Computed values

When titanium dichloride in P-3m1 (under 1 GPa pressure) is calculated with r²SCAN, the mean density of states in a window of roughly ±0.2 eV centred on E_F is 0.635 states/eV per atom. When Mg2GePBr3 in P4/mmm is calculated with PET-OMAD-S (machine-learned potential) (remark: without LO-TO splitting), the maximum zone-center phonon frequency (no LO-TO splitting) is 235 cm-1. We ran GGA-PBEsol on HfSi5N8 in Pm (fixed GeSi5N8 cell) and found that its calculated minimum direct band gap is 3.140 eV. When La3Mn3Al2C2 in P-4m2 (under 12 GPa pressure) is calculated with MACE-MPA-0 (machine-learned potential), the atomic volume is 17.1 Å³ per atom. When CdZnTe2 in P3m1 (uniaxial strain ε = -2% along [11-20]) is calculated with GGA-PBE, the electron effective mass is 0.06 m₀. When CdInAlO4 in R3m is calculated with SevenNet-l3i5 (machine-learned potential) (remark: without LO-TO splitting), the maximum zone-center phonon frequency (no LO-TO splitting) is 653 cm-1. We ran r²SCAN on NbW2MoS8 in P3m1 (ε_biax = -1.5% in the (0001) plane) and found that its mean density of states in a window of roughly ±0.4 eV centred on E_F is 0.194 states/eV per atom. When Ge4S2SeTe in Cm (uniaxial strain ε = -1.5% along [001]) is calculated with RPBE (remark: doubtful: it relaxed to a cell whose proportions differ from the given one's by over 8%), the electron effective mass is 0.23 m₀. We ran LAK on tin dioxide in P42/mnm (fixed TiO2 cell) and found that its calculated minimum direct band gap is 4.307 eV. As measured, SnO2 (P42/mnm) has a band gap of 3.6 eV (n-type). When LuScGa6N8 in C2/m is calculated with HSEsol, the calculated band gap E_g is 0.97 eV. When ZrGe3O8 in P-4m2 is calculated with GGA-PBE, the electron effective mass is 0.38 m₀. We ran r2SCAN+rVV10 on Hf3Zr4Ge in Pmm2 (remark: doubtful: it includes the strain energy of another functional's geometry) and found that its enthalpy of formation is -0.10 eV atom⁻¹.